Crystal & Symmetry & Case & Functional & Remark & Result \\
\hline
ZrSSe & P3m1 & - & DFT-LDA & - & formation energy -1.52 eV/atom \\
CuO & P42/mmc & +1.2% biaxial strain in the (001) plane & SevenNet-l3i5 (machine-learned potential) & - & energy relative to the unstrained structure 1.765 meV per atom; mean in-plane stress (negative in compression) 2.104 GPa \\
Sn$_{2}$O$_{3}$ & P2$_{1}$/c & - & DFT (PBE) & - & harmonic average of the effective mass of holes over crystal directions 1.576 m0 \\
LaZn$_{2}$SnAs & P4/nmm & - & PET-OMat-S (machine-learned potential) & - & atomic volume 22.7 Å³ per atom \\
Ge$_{2}$Sb$_{2}$Se$_{5}$ & Cm & - & DFT (PBEsol) & - & formation energy -0.21 eV/atom \\
EuTiO$_{3}$ & Pm$\bar{3}$m & (110) in-plane biaxial strain of +2.4% & rSCAN & doubtful & electronic DOS in a window of about ±0.2 eV centered on the Fermi energy 0.665 states/eV per atom; near-E$_{F}$ spin polarization 73.26 % \\
ordered Ge$_{0.25}$Si$_{0.75}$C & P3m1 & (0001) in-plane biaxial strain of +1.5% & DFT (PBE) & - & orientationally averaged electronic relative permittivity ε$_{r}$,∞ 7.354 \\
ordered Zr$_{0.75}$Ti$_{0.25}$Zn$_{2}$ & R3m & +0.75% axial strain in the [0001] direction & DFT-LDA & - & electronic DOS in a window of about ±0.4 eV centered on the Fermi energy 1.014 states/eV per atom \\
Zn3InAlO6 & R3m & +1% biaxial strain in the (0001) plane & PET-OMat-S (machine-learned potential) & - & atomic volume 12.1 Å³ per atom \\
β-quartz SiO$_{2}$ & - & (0001) in-plane biaxial strain of +0.8% & DFT (PBEsol) & - & softest optical mode frequency at q = 0 (negative if unstable) -49.16 1/cm \\
ordered Sn$_{0.125}$Si$_{0.875}$C & R3m & -1% axial strain in the [0001] direction & DFT (PBE) & doubtful: the gap is so narrow that the bands may be inverted & average electron effective mass 0.31 m0 \\
ordered GaAs$_{0.5}$Sb$_{0.5}$ & P3m1 & - & DFT (PBEsol) & - & softest optical mode frequency at q = 0 (negative if unstable) 40.03 1/cm \\